Formula, Symmetry, Method, Calculated E_gap [eV]
cesium tetrachlorochromate(II), I4/mmm, r2SCAN+rVV10, 0.00